DFT results

r2SCAN+rVV10 predicts that HfNCl (P4/nmm) has a net spin moment of 0.00 μB per atom.